Computed values

[LDA] SnSiGe2S4Se4 (C2/m) (remark: doubtful: it includes the strain energy of another functional's geometry): energy of mixing from SnGeS2Se2 and SiGeS2Se2 in the P-3m1 structure = 7.392 meV/atom